Computed values

A copper dopant on a nickel site (Cu_Ni) in nickel stannate (R3c) (1 in 8) was studied in PBEsol+U, where its net magnetic moment of the simulation cell (spin only) equals 1 Bohr magnetons and its largest atomic spin magnetic moment equals 1.727 Bohr magnetons.
Within OFR2, an arsenic dopant on a mercury site (As_Hg) in wurtzite-stannite HgCu2SiS4 (1 in 4) is found to have a net magnetic moment of the simulation cell (spin only) of 1 Bohr magnetons and a largest atomic spin magnetic moment of 0.310 Bohr magnetons.
Within r2SCAN+rVV10, a chromium dopant on an antimony site (Cr_Sb) (3-fold site) in Sb2AsS2 (C2/m) (1 in 12) is found to have a net magnetic moment of the simulation cell (spin only) of 3 Bohr magnetons and a largest atomic spin magnetic moment of 2.998 Bohr magnetons.
Within mBEEF, neutral interstitial fluorine (F_i) in Cd4Mg2S3Se3 (P2/m) (24-atom cell) is found to have a net magnetic moment of the simulation cell (spin only) of 1.001 Bohr magnetons and a largest atomic spin magnetic moment of 0.301 Bohr magnetons.